Compound, Method, Remark, Work of interfacial separation [J/m2]
cubic VN(100) grown on cubic CdTe(100), r2SCAN+rVV10, this method failed a lab check: work of separation, 0.57